DFT results

HgZnSe2 (space group Pmn21) / r²SCAN+rVV10 / shortest Zn–Se distance: 2.43 Å / shortest Hg–Se distance: 2.64 Å
Bi3NbO7 (space group C222_1) / r2SCAN / shortest Nb–O distance: 1.91 Å / shortest Bi–O distance: 2.23 Å
Dy2S3 (dysprosium(III) sulfide) (space group Pnma) / r2SCAN / shortest Dy–S distance: 2.72 Å
SrMoF5 (space group C2/c) / r²SCAN+U / shortest Mo–F distance: 2.03 Å / shortest Sr–F distance: 2.36 Å
CrTeS (space group F-43m) / r2SCAN / shortest Cr–S distance: 2.32 Å / shortest Cr–Te distance: 2.74 Å
BaUS3 (space group Pnma) / r²SCAN+rVV10 / shortest U–S distance: 2.66 Å / shortest Ba–S distance: 3.15 Å
BaTi(AsO4)2 (space group C2/m) / r2SCAN / shortest As–O distance: 1.66 Å / shortest Ti–O distance: 1.90 Å / shortest Ba–O distance: 2.77 Å
Mo2N (space group I41/amd) / r2SCAN / shortest Mo–N distance: 2.09 Å
Sr3CrN3 (space group P6_3/m) / r2SCAN / shortest Cr–N distance: 1.71 Å / shortest Sr–N distance: 2.66 Å
In2O3 (indium oxide) (space group Pbca) / r2SCAN / shortest In–O distance: 2.11 Å
HfAuGa (space group P-6m2) / r2SCAN / shortest Au–Ga distance: 2.55 Å / shortest Hf–Ga distance: 2.86 Å / shortest Hf–Au distance: 2.87 Å
Ca2ZnAsN (space group P2_1/m) / r2SCAN / shortest Zn–N distance: 1.90 Å / shortest Ca–N distance: 2.31 Å / shortest Zn–As distance: 2.40 Å
Mg2VN3 (space group Cmc21) / r2SCAN / shortest V–N distance: 1.76 Å / shortest Mg–N distance: 2.07 Å
Na2ZnSi2O6 (space group Fdd2) / r2SCAN / shortest Si–O distance: 1.60 Å / shortest Zn–O distance: 1.93 Å / shortest Na–O distance: 2.26 Å
La4Cu4O4Se3S (space group P4mm) / r2SCAN / shortest Cu–S distance: 2.37 Å / shortest La–O distance: 2.37 Å / shortest Cu–Se distance: 2.52 Å
NbSiO4 (space group I4_1/amd) / r2SCAN / shortest Si–O distance: 1.62 Å / shortest Nb–O distance: 2.15 Å
Li3BP2O8 (space group P-1) / r2SCAN / shortest B–O distance: 1.45 Å / shortest P–O distance: 1.50 Å / shortest Li–O distance: 1.87 Å
SnF3 (space group Fm-3m) / r2SCAN / shortest Sn–F distance: 1.98 Å
BaPr2NiO5 (space group Immm) / r²SCAN+U / shortest Ni–O distance: 1.93 Å / shortest Pr–O distance: 2.39 Å / shortest Ba–O distance: 2.99 Å
Li2CrCl4 (space group C2/c) / r²SCAN+U / shortest Li–Cl distance: 2.38 Å / shortest Cr–Cl distance: 2.41 Å
CsNaSe (space group P4/nmm) / r²SCAN+rVV10 / shortest Na–Se distance: 2.93 Å / shortest Cs–Se distance: 3.66 Å
SrAl2O(BO3)2 (space group R-3c) / r2SCAN / shortest B–O distance: 1.37 Å / shortest Al–O distance: 1.68 Å / shortest Sr–O distance: 2.55 Å
cinnabar-type HgSe (space group P3221) / r²SCAN+rVV10 / shortest Hg–Se distance: 2.52 Å
Ba4Mn3HfO12 (space group R-3m) / r²SCAN+U / shortest Mn–O distance: 1.89 Å / shortest Hf–O distance: 2.08 Å / shortest Ba–O distance: 2.82 Å